r2SCAN+rVV10 run on KLiTaNbO6 in R3 (remark: doubtful: it includes the strain energy of another functional's geometry) finished: mixing enthalpy with respect to R3 KLiTa2O6 and R3 KLiNb2O6 = 2.980 meV/atom